r²SCAN+D4 predicts that Mg2CdZn3O6 (space group P3m1) (-1.2% biaxial strain in the (11-20) plane) has a hole eff. mass (directional harmonic avg.) of 1.180 m0.
r2SCAN predicts that Y<sub>2</sub>Mg<sub>3</sub>P<sub>4</sub> (space group P-43m) has a hole eff. mass (directional harmonic avg.) of 0.593 m0.
PBE+D4 predicts that ordered Mg<sub>0.75</sub>Zn<sub>0.25</sub>O (space group P3m1) (biaxially strained by +1.5% in the (11-20) plane) has a hole eff. mass (directional harmonic avg.) of 1.041 m0.
PBE gives NbTaLiNaO<sub>6</sub> (space group R3) (biaxially strained by -2.4% in the (0001) plane) (remark: doubtful) a hole eff. mass (directional harmonic avg.) of 2.496 m0.
LAK gives GeSb<sub>2</sub>S<sub>4</sub> (space group R3m) a hole eff. mass (directional harmonic avg.) of 0.362 m0.
LDA gives ordered Ba<sub>0.5</sub>Ca<sub>0.5</sub>F<sub>2</sub> (space group P4/mmm) (+3% equibiaxial strain in (001), other strain components zero) (remark: doubtful) a hole eff. mass (directional harmonic avg.) of 2.422 m0.
PBE+D3(BJ) predicts that CdB<sub>2</sub>I<sub>8</sub> (space group P-3m1) (remark: doubtful) has a hole eff. mass (directional harmonic avg.) of 1.034 m0.
PBEsol gives ZnCdMgO<sub>3</sub> (space group P3m1) (biaxially strained by -1% in the (0001) plane) a hole eff. mass (directional harmonic avg.) of 1.050 m0, a strain energy of 2.105 meV/atom and an average in-plane stress (tensile positive) of -2.953 GPa.
PBEsol predicts that In<sub>3</sub>ScO<sub>6</sub> (space group Cm) (in the ScGa<sub>3</sub>O<sub>6</sub> lattice) has a hole eff. mass (directional harmonic avg.) of 1.505 m0.
mBJ gives PZT 50/50 (space group Pmm2) a hole eff. mass (directional harmonic avg.) of 0.682 m0.
GFN1-xTB (tight binding) gives MoWS<sub>2</sub>Se<sub>2</sub> (space group P3m1) a hole eff. mass (directional harmonic avg.) of 0.674 m0.
PBEsol gives SnGeSi<sub>2</sub>O<sub>8</sub> (space group P1) (remark: doubtful) a hole eff. mass (directional harmonic avg.) of 3.247 m0.
LDA predicts that ordered Hf<sub>0.75</sub>Zr<sub>0.25</sub>S<sub>2</sub> (space group I-42m) has a hole eff. mass (directional harmonic avg.) of 0.376 m0.
rev-vdW-DF2 predicts that Sc<sub>5</sub>BN<sub>6</sub> (space group P3m1) (remark: doubtful) has a hole eff. mass (directional harmonic avg.) of 2.984 m0.
PBE+D3(BJ) predicts that Mo4S7Se (space group Cm) has a hole eff. mass (directional harmonic avg.) of 0.732 m0.
PBE predicts that Sn<sub>3</sub>HfO<sub>8</sub> (space group C2/m) (biaxially strained by +2.4% in the (001) plane) has a hole eff. mass (directional harmonic avg.) of 1.749 m0.
PW91 predicts that CdAl2Se2Te2 (space group C2) (+3% biaxial strain in the (001) plane, other dimensions held) (remark: doubtful) has a hole eff. mass (directional harmonic avg.) of 0.376 m0.
PBE+D3 predicts that ordered Al<sub>0.75</sub>In<sub>0.25</sub>P (space group P-43m) (biaxially strained by +1% in the (001) plane) has a hole eff. mass (directional harmonic avg.) of 0.349 m0, a strain energy of 1.522 meV/atom and an average in-plane stress (tensile positive) of 1.115 GPa.
revPBE+D3 gives KRbBrI (space group P4/mmm) a hole eff. mass (directional harmonic avg.) of 1.505 m0, a polycrystalline shear modulus in the Voigt-Reuss-Hill approximation of 5.71 GPa, an E<sub>Hill</sub> of 14.57 GPa, an elastic modulus C<sub>11</sub> of 17.65 GPa and an elastic modulus C<sub>12</sub> of 10.80 GPa.
AM05 predicts that barium titanate (space group I4/m) (biaxially strained by +1% in the (001) plane) has a hole eff. mass (directional harmonic avg.) of 2.275 m0.
r2SCAN predicts that alpha-rhodium(III) oxide (biaxially strained by -0.8% in the (0001) plane) has a hole eff. mass (directional harmonic avg.) of 2.936 m0, a strain energy of 1.466 meV/atom and an average in-plane stress (tensile positive) of -2.769 GPa.
r2SCAN predicts that PbZrBa<sub>2</sub>O<sub>6</sub> (space group I4/m) (biaxially strained by -0.8% in the (001) plane) (remark: doubtful) has a hole eff. mass (directional harmonic avg.) of 2.678 m0.
Experiment gives SiC (6H, P63mc) a hole mass of 1 m_e (p-type, Hall measurements). r²SCAN+D4 gives 6H-silicon carbide (biaxially strained by -2.4% in the (11-20) plane) a hole eff. mass (directional harmonic avg.) of 0.563 m0.
PBEsol predicts that wurtzite lithium chloride has a hole eff. mass (directional harmonic avg.) of 1.307 m0.